low-density a-InGaZnO4 (ρ = 5.53 g/cm³), Ga atom (bonded to 4 O at 1.82 to 1.89 Å) (the higher in coupling of 2 such), defect-free, quenched sample 6
functional: r2SCAN
remark: such values missed their lab check; a learned potential made the glass
quadrupole interaction constant C_Q of the ⁷¹Ga nucleus: 14.0 MHz
quadrupolar asymmetry: 0.49